Simulation summary

| Compound | Symmetry | Case | Functional | Remark | Mean electron effective mass [electron masses] |
|---|---|---|---|---|---|
| ordered W₀.₅Mo₀.₅Se₂ | P6̄m2 | +2% biaxial strain in (0001), no Poisson relaxation | LDA | doubtful | 0.55 |
| Pb₂SnTiO₆ | P2₁/c | -1.5% biaxial strain parallel to (001) | PBEsol | doubtful | 0.69 |
| ScInO₃ | R3c | - | LDA | - | 0.40 |
| KLi₂AuO₂ | I4mm | - | PBEsol | - | 1.16 |
| NaMgBO₃ | C2/c | - | PBEsol | - | 0.46 |
| AlN | - | +1% biaxial strain parallel to (101̄0) | PBE | - | 0.29 |
| YInAlGaO₆ | R3 | +0.5% biaxial strain parallel to (0001) | r²SCAN+D3(BJ)-ATM | - | 0.35 |
| Al2AsSb | F-43m | -0.5% biaxial strain in the (001) plane | PBEsol | - | 0.10 |
| ZrPtS₂Se₂ | - | sheet, biaxially strained in plane by +1.5% | PBEsol | - | 0.41 |
| La₂BiInO₆ | P6̄m2 | - | PBE | - | 0.70 |
| InScBN₃ | Cm | - | PBEsol | - | 0.36 |
| CSi₅N₈ | I4̄ | -0.5% strain applied along the [001] axis | PBEsol | - | 0.55 |